Computed values

* MoSn3S6Se2 [#12], pressure: 2 GPa: LDA density of states within about 0.4 eV of the Fermi level 0.539 states/eV per atom
* Mg2Pt4AlGa3 [#42]: PBEsol density of states within about 0.4 eV of the Fermi level 0.347 states/eV per atom
* Y5Ti3N8 [R-3m], -1.6% uniaxial strain along [1-100]: PBEsol density of states within about 0.4 eV of the Fermi level 0.262 states/eV per atom, energy relative to the unstrained cell 3.401 meV/atom, uniaxial stress, positive in tension -5.644 GPa
* Ir2Co8NiRh [#5]: r²SCAN density of states within about 0.4 eV of the Fermi level 0.962 states/eV per atom, spin polarisation near the Fermi level -57.07 %, largest spin moment on one atom 1.969 μB
* epsilon-Co [#213], -1.5% (110) biaxial strain: r²SCAN density of states within about 0.4 eV of the Fermi level 0.896 states/eV per atom, spin polarisation near the Fermi level -71.37 %, largest spin moment on one atom 1.952 μB, energy relative to the unstrained cell 5.448 meV/atom, mean in-plane stress, positive in tension -5.448 GPa; vs observed: unstrained Co (P63/mmc): ordered moment 1.72 μB (for Co, 0 K, neutron diffraction)
* V3GaO8 [#8], collinear AFM, moments changing sign from one (010) plane to the next: PBEsol density of states within about 0.4 eV of the Fermi level 0.313 states/eV per atom, largest spin moment on one atom 0.874 μB, energy relative to the ferromagnetic start 6.37 meV per V atom
* TaW3S5Se3 [Cm], +2% biaxial strain in the (100) plane, other dimensions held: vdW-DF-cx density of states within about 0.4 eV of the Fermi level 0.245 states/eV per atom
* TaRu6Al5 [#65]: rev-vdW-DF2 density of states within about 0.4 eV of the Fermi level 0.632 states/eV per atom
* W6Cu7 [#166]: r2SCAN+SOC density of states within about 0.4 eV of the Fermi level 0.656 states/eV per atom
* Ta8BP3 [#89]: PBEsol density of states within about 0.4 eV of the Fermi level 0.536 states/eV per atom
* Zr4HfAlN6 [#12], +1% (001) biaxial strain: PBEsol density of states within about 0.4 eV of the Fermi level 0.280 states/eV per atom, energy relative to the unstrained cell 2.798 meV/atom, mean in-plane stress, positive in tension 3.606 GPa
* Ta2Mo2S7Te [P3m1], +1% uniaxial strain along [1-100]: SCAN+rVV10 density of states within about 0.4 eV of the Fermi level 0.353 states/eV per atom
* Pt5CoCu4Bi2 [Cm]: PBEsol density of states within about 0.4 eV of the Fermi level 0.628 states/eV per atom, spin polarisation near the Fermi level -36.31 %, largest spin moment on one atom 1.736 μB
* La3Pd4Cu4 [#71], ε_[100] = +1%, uniaxial: r²SCAN density of states within about 0.4 eV of the Fermi level 0.425 states/eV per atom, energy relative to the unstrained cell 0.550 meV/atom, uniaxial stress, positive in tension 0.876 GPa
* Ca3FeNb2O9 [#164], pressure: 3 GPa: r²SCAN density of states within about 0.4 eV of the Fermi level 0.143 states/eV per atom, spin polarisation near the Fermi level -92.16 %, largest spin moment on one atom 3.773 μB
* ScNbMnFe [#216]: vdW-DF-cx density of states within about 0.4 eV of the Fermi level 1.010 states/eV per atom, spin polarisation near the Fermi level -19.36 %, largest spin moment on one atom 0.303 μB